DFT results

| compound | system | method | remark | (1+/1-) CTL below the CBM [eV] |
|---|---|---|---|---|
| one F atom replacing one O atom in amorphous In-Ga-Zn oxide (In:Ga:Zn atomic ratio 3:2:1) | O site, first coordination shell in the undefected structure: 3 In at 2.08, 2.13, 2.27 Å | DD-PBE0 | a learned potential made the glass; not checked against measurements; one site in one model | -0.10 |